DFT results

homogeneous gas reaction Ta(CH3)3Cl2 + SiF2 → Ta(SiClF2)(CH3)3Cl (bond insertion) / ωB97X-D3(BJ) / q_Hirshfeld(Ta) in the product 0.59 e / q_Hirshfeld(Si) in the product 0.34 e